HSE06 gives an aluminum atom occupying a hafnium lattice site complexed with a niobium atom occupying a hafnium lattice site in monoclinic HfO2 (P21/c) a total magnetic moment in charge state +1 of 1 μ_B, a total magnetic moment in charge state 0 of 0 μ_B, a total magnetic moment in charge state -1 of 1 μ_B and a total magnetic moment in charge state -2 of 2 μ_B.